Computed values

Q: What does HISS give for a C vacancy near the interface of SiO2 on the polar faces of 4H-SiC (model 3) (3.2 Å into the 4H-SiC from interface 2, the C face, (000-1), of 4H-SiC against SiO2, at a site bonded to 4 Si, Fermi level at the VBM of 4H-SiC, against graphite) (remark: one site in one model; the carrier is trapped on other atoms nearby; involves a charge that breaks a bond of the interface's own; not checked against measurements)?
A: The formation energy (charge -1) is 7.95 eV and the formation energy (charge -2) is 10.92 eV.

Q: What does transition-state theory with Eckart tunneling on ωB97M-V//ωB97X-D3(BJ) give for the gas-phase protolysis Al(CH3O)(CH3)Cl + CH3OH → Al(CH3O)2Cl + CH4 (remark: this method missed its lab check on rates; overstated, as the saddle lies below the reactants)?
A: The log10 of the rate constant in cm³ molecule⁻¹ s⁻¹ (100 °C, high-pressure limit) is -13.3, the log10 of the rate constant in cm³ molecule⁻¹ s⁻¹ (200 °C, high-pressure limit) is -13.6, the log10 of the rate constant in cm³ molecule⁻¹ s⁻¹ (300 °C, high-pressure limit) is -13.7 and the log10 of the rate constant in cm³ molecule⁻¹ s⁻¹ (400 °C, high-pressure limit) is -13.8.

Q: What does transition-state theory on rev-vdW-DF2//r²SCAN+rVV10 give for the reaction O-H* + SiH3(NiPr2) → O-SiH3* + HNiPr2 (first ligand exchange) on GaN(0001), with OH on three in four of the top Ga atoms and H2O on the rest (1.05 nm² cell) (remark: r2SCAN+rVV10 missed its lab check on barriers; other bonds change too; the polar slab has an unscreened field)?
A: The log10 of the rate constant of crossing the barrier in s⁻¹ (from an intermediate, 100 °C) is 8.1, the log10 of the rate constant of crossing the barrier in s⁻¹ (from an intermediate, 200 °C) is 9.0, the log10 of the rate constant of crossing the barrier in s⁻¹ (from an intermediate, 300 °C) is 9.6 and the log10 of the rate constant of crossing the barrier in s⁻¹ (from an intermediate, 400 °C) is 10.0.

Task: estimate the r2SCAN result for an O atom (bonded to 4 Zn; 3.48 Å from the defect) at an O vacancy holding one H (charge +1; as H on metal; the missing O was bonded to 4 Zn; nearest metals Zn at 1.9 Å, Zn at 2.0 Å, Zn at 2.1 Å, Zn at 3.1 Å and Zn at 3.1 Å) in amorphous In-Zn oxide (In:Zn = 1:5) (remark: not checked against measurements; a learned potential made the glass; without the cell's charged background, about 0.2 eV higher per unit of positive charge; with the core hole its sign may differ).
Answer: initial-state O 1s binding-energy shift (relative to its element's mean in the defect-free film) -0.37 eV and initial-state O 1s binding-energy shift (relative to the same atom without the defect) -0.33 eV